DFT results

crystal	symmetry	case	functional	result
BaYAuTe3	Cmcm	gap: HSE06, wavelength: 589, thickness: 500	r²SCAN with independent particles and HSE06's gap	polarization-dependent absorption edge shift 0.63 eV; abs. coeff. (589 nm) 3.27 per μm; photovoltaic efficiency limit for an absorber thickness of 500 nm 18.4 %; high-frequency dielectric constant ε∞ in the independent-particle approximation 8.61
Li3Cu3Nb2S8	I2_13	-	r²SCAN with independent particles and HSE06's gap	polarization-dependent absorption edge shift 0.00 eV; abs. coeff. (589 nm) 0.00 per μm
Hg8Sb3O4F15	P-1	gap: G0W0, wavelength: 589, thickness: 500	r²SCAN with independent particles and G0W0's gap	polarization-dependent absorption edge shift 0.28 eV; abs. coeff. (589 nm) 0.00 per μm; photovoltaic efficiency limit for an absorber thickness of 500 nm 0.0 %; high-frequency dielectric constant ε∞ in the independent-particle approximation 3.29; Abbe number Vd 21.7
LiAlSn2As4	I-4	gap: G0W0, wavelength: 589, thickness: 100	r²SCAN+rVV10 with independent particles and G0W0's gap	polarization-dependent absorption edge shift 0.05 eV; abs. coeff. (589 nm) 5.64 per μm; photovoltaic efficiency limit for an absorber thickness of 100 nm 19.7 %; high-frequency dielectric constant ε∞ in the independent-particle approximation 9.95
Cs2ScInBr6	Fm-3m	gap: G0W0, wavelength: 589, thickness: 500	r²SCAN+rVV10 with independent particles and G0W0's gap	polarization-dependent absorption edge shift 0.00 eV; abs. coeff. (589 nm) 0.00 per μm; high-frequency dielectric constant ε∞ in the independent-particle approximation 3.38; Abbe number Vd 23.1
AcAlO3	Pm-3m	-	an independent-particle absorption spectrum (r²SCAN, shifted to HSE06's gap)	polarization-dependent absorption edge shift 0.00 eV; abs. coeff. (589 nm) 0.00 per μm; birefringence at 589 nm 0.000; calculated optical absorption edge minus bandgap 1.50 eV
CsBr2Cl (caesium dibromochloride)	P2/m	gap: HSE06, wavelength: 589, thickness: 500	r²SCAN+rVV10 with independent particles and HSE06's gap	polarization-dependent absorption edge shift 3.83 eV; abs. coeff. (589 nm) 0.00 per μm; photovoltaic efficiency limit for an absorber thickness of 500 nm 2.1 %; high-frequency dielectric constant ε∞ in the independent-particle approximation 4.20; Abbe number Vd 6.6
ZnSc2Se4	Pnma	gap: G0W0, wavelength: 589, thickness: 500	r²SCAN with independent particles and G0W0's gap	polarization-dependent absorption edge shift 0.35 eV; abs. coeff. (589 nm) 0.00 per μm; photovoltaic efficiency limit for an absorber thickness of 500 nm 5.9 %; high-frequency dielectric constant ε∞ in the independent-particle approximation 6.90
Sr(PF6)Cl	P4/nmm	gap: G0W0, wavelength: 157, thickness: 500	r²SCAN with independent particles and G0W0's gap	polarization-dependent absorption edge shift 0.57 eV; abs. coeff. (157 nm) 0.00 per μm; high-frequency dielectric constant ε∞ in the independent-particle approximation 2.08; Abbe number Vd 120.7
Th3ZrO8	I-42m	-	an independent-particle absorption spectrum (r²SCAN, shifted to HSE06's gap)	polarization-dependent absorption edge shift 0.04 eV; abs. coeff. (589 nm) 0.00 per μm; birefringence at 589 nm 0.006; calculated optical absorption edge minus bandgap 0.16 eV
Ba3LuSb2O9	Immm	gap: G0W0, wavelength: 285, thickness: 500	r²SCAN with independent particles and G0W0's gap	polarization-dependent absorption edge shift 0.55 eV; abs. coeff. (285 nm) 35.39 per μm; high-frequency dielectric constant ε∞ in the independent-particle approximation 4.20; Abbe number Vd 21.1
YScS3	Cmcm	gap: HSE06, wavelength: 589, thickness: 500	PBEsol with independent particles and HSE06's gap	polarization-dependent absorption edge shift 0.05 eV; abs. coeff. (589 nm) 0.16 per μm; photovoltaic efficiency limit for an absorber thickness of 500 nm 7.8 %; high-frequency dielectric constant ε∞ in the independent-particle approximation 8.11
Na3Li2Ge2S5	P-1	gap: HSE06, wavelength: 589, thickness: 500	r²SCAN with independent particles and HSE06's gap	polarization-dependent absorption edge shift 0.72 eV; abs. coeff. (589 nm) 0.00 per μm; photovoltaic efficiency limit for an absorber thickness of 500 nm 9.0 %; high-frequency dielectric constant ε∞ in the independent-particle approximation 4.62
K3CuAg2As2	C2/m	gap: HSE06, wavelength: 589, thickness: 500	r²SCAN with independent particles and HSE06's gap	polarization-dependent absorption edge shift 0.75 eV; abs. coeff. (589 nm) 5.79 per μm; photovoltaic efficiency limit for an absorber thickness of 500 nm 24.8 %; high-frequency dielectric constant ε∞ in the independent-particle approximation 7.38
LiVO3	R3c	gap: own, wavelength: 589, thickness: 500	r²SCAN+rVV10 with independent particles and r²SCAN+rVV10's gap	polarization-dependent absorption edge shift 0.00 eV; abs. coeff. (589 nm) 0.00 per μm; photovoltaic efficiency limit for an absorber thickness of 500 nm 4.2 %; high-frequency dielectric constant ε∞ in the independent-particle approximation 6.65; Abbe number Vd 6.5